rev-vdW-DF2 predicts that an ordered monolayer of the phosphonic acid C18H39O3P (R-PO(OH)2 → RPO3H* + H*, R = octadecyl, H* on a surface anion) on bare α-Al2O3(0001) (3.41 molecules per nm², 2 per cell) (remark: protons moved, so the layer isn't quite the equation's product; includes a rearrangement of the surface) has a number of gauche bonds in the tails of 0 per cell, a mean number of bonds to the surface of 2 per molecule and a mean bond length from the molecule's O to the surface's Al of 1.80 Å.
rev-vdW-DF2 predicts that an ordered monolayer of the phosphonic acid C10H6F17O3P (R-PO(OH)2 → RPO3* + H2, R = 1H,1H,2H,2H-perfluorodecyl) on bare (100) surface of TiN (3.2 molecules/nm², 2 per cell) has a number of gauche bonds in the tails of 0 per cell, a mean number of bonds to the surface of 3 per molecule and a mean bond length from the molecule's O to the surface's Ti of 2.02 Å.
rev-vdW-DF2 predicts that an ordered monolayer of the silanetriol C11H24O3Si (O-H* + R-Si(OH)3 → O-Si(OH)2R* + H2O, R = undec-10-enyl) on (0001) plane of low quartz (α-SiO2) with a silanol number of 9.7 OH/nm² (all geminal) (4.87 molecules/nm², 1 per cell) (remark: the silanes aren't cross-linked; includes a rearrangement of the surface) has a number of gauche bonds in the tails of 0 per cell, a mean number of bonds to the surface of 1 per molecule and a bond length from the molecule's Si to the surface's O of 1.64 Å.
rev-vdW-DF2 gives an ordered monolayer of the thiol C11H24S (R-SH → RS* + H*, R = undecyl, H* on a surface anion) on pristine (001) facet of monoclinic-phase HfO2 (3.79 molecules/nm², 1 per cell) a number of gauche bonds in the tails of 0 per cell, a mean number of bonds to the surface of 2 per molecule and a mean bond length from the molecule's S to the surface's Hf of 2.79 Å.